{"compound": "CHCCHCCHCO on the (0001) surface of ruthenium", "method": "rev-vdW-DF2", "shortest interfacial C–Ru bond, adsorbate C to surface Ru [angstrom]": 2.06, "shortest interfacial O–Ru bond, adsorbate O to surface Ru [angstrom]": 2.10, "longest C–C bond in the adsorbed species [angstrom]": 1.45, "C–O bond distance in the adsorbate [angstrom]": 1.31}